According to PBEsol on r²SCAN+rVV10 geometries, a vacuum-separated Hf₀.₅Zr₀.₅O₂ (001) slab containing 6 cation layers and constructed from the monoclinic structure (space group P21/c) (layer-ordered Hf/Zr, (2×1) surface cell, no adsorbates, 2 La on Hf sites with 1 O vacancy per 53 Å² cell, dopants one cation layer below the surface on the face with the lower pre-doping vacuum level) (remark: the same calculation in r2SCAN+rVV10 missed its lab check; the doped film is only metastable) has a dopant segregation energy (mid-film reference, negative when segregation is favored) of 0.066 eV per La.
According to harmonic transition-state theory on r²SCAN+rVV10//rev-vdW-DF2, N₂H₄* → NH₂NH* + H* on Ir(111) precovered with 2.9 CH₂CHCH₂/nm² (simulation cell of 1.03 nm² in the surface plane) (remark: the same calculation in rev-vdW-DF2 missed its lab check on clean surfaces' barriers) has a base-10 logarithm of the forward reaction rate constant in s⁻¹ at 200 °C of 7.5, a base-10 logarithm of the forward reaction rate constant in s⁻¹ at 300 °C of 8.3 and a base-10 logarithm of the forward reaction rate constant in s⁻¹ at 400 °C of 8.8.
At the HSE06 hybrid DFT level, chlorine incorporated in place of oxygen in an amorphous InGaZnO₄ network quenched at 270 kelvin per picosecond (at an O position whose bonds measured 1.87 and 1.98 Å to Zn and 2.08 and 2.22 Å to In before the defect was created) (remark: a learned potential made the glass; not checked against measurements; one site in one model; includes a lasting rearrangement of the glass) shows a Fermi level, counted upwards from the conduction band minimum, at which the ion takes two electrons and parts into a neutral O vacancy and a distant ion (charge +1) of 0.52 eV.
According to r²SCAN with HSE06 band edges, the Pd_Ga defect in monoclinic ordered Ga₀.₁₂₅Al₀.₈₇₅N [Cm] (ordered alloy) (remark: less sure for a partly filled d or f shell; an unsure finite-size correction; the host's gap may be too narrow) has a (2-/3-) thermodynamic transition level above the valence band edge of 4.40 eV and a (2-/3-) thermodynamic transition level below the conduction band edge of 0.83 eV.